Computed values

PBEsol run on monoclinic Co-Al-Bi compound Co₂AlBi (P2₁, no. 4), (001)-oriented surface, 5.0 Å thick film finished: WF = 3.9 eV
LDA run on tetragonal Ni-Fe compound Ni₃Fe (I4/mmm, no. 139), zinc substituting for iron, Zn doping level: 20% finished: electronic density of states near the Fermi level (within about 0.4 eV) = 1.082 states/eV per atom, spin polarization around the Fermi energy = -51.23 %, total spin moment per cell = 19.13 μB, largest local magnetic moment (spin contribution) = 2.778 μB
r2SCAN+rVV10 run on monoclinic ZrHfSeS₅ (Pm, no. 6), nanosheet, thickness of 2 layers finished: calculated Eg (direct) = 1.109 eV
PBEsol run on cubic potassium tin telluride (K₄SnTe₄) (P-43m, no. 215), arsenic substituting for tellurium, As doping level: 12.5% finished: lattice parameter along the a axis = 7.104 Å, average distance from the dopant site to its nearest neighbor = 2.571 Å, ΔV_atom/V_atom = -1.439 %
PBE run on monoclinic Si₄Ge₃Sn (Pm, no. 6), bismuth substituting for germanium (next to 2 Ge and 2 Si), Bi doping level: 8.33% finished: calculated E_LUMO − E_HOMO = 0.000 eV
r2SCAN run on CuPt-ordered Ga₂AsSb, neutral lithium interstitial, 52-atom simulation cell finished: largest host-atom relaxation distance = 0.126 Å
PBE+D3(BJ) run on tetragonal BiLaO₂I₂ (P4mm, no. 99), nanosheet, thickness of 2 layers finished: calculated Eg (direct) = 1.736 eV
revPBE+D3 run on AlAs, (110) film, about 14 Å thick, with N for the outermost As finished: WF = 4.6 eV